Simulation summary

Formula, Space group, System, Functional, Calculated minimum vertical band gap [eV]
KClF2, P63/mmc, -, evGW0@PBEsol, 8.356
BaSrScNbO6, Cm, "ε_biax = +1% in the (001) plane, all other strains zero", HSE06, 4.312
NaInSe2, I-42d, -, vdW-DF-cx, 1.562
Au3VSe4, P-43m, -, LDA, 0.796